First-principles data

Formula & System & Functional & Bond length d_O–Ti to the substrate before the impulse [Å] & net Bader charge of the kicked oxygen atom prior to recoil [e] & Mean partial charge from Bader analysis on the titanium attached to it before momentum transfer [e] \\
\hline
clean TiN(100) surface after addition of 1.4 O/nm² & recoil ejection of O from the surface, 0.71 nm² slab at 0 K, outermost O launched along the outward normal, 1 bond to substrate Ti & r2SCAN & 1.66 & -0.95 & 1.94 \\